First-principles data

| Compound | Space group | Method | Result |
|---|---|---|---|
| rhombohedral ScAlCl6 | R3 | HSE03 | calculated bandgap 5.01 eV |
| monoclinic Pd3InSn2 | C2/m | OFR2 | density of states N(E) averaged over approximately EF ± 0.4 eV 0.453 states/eV per atom |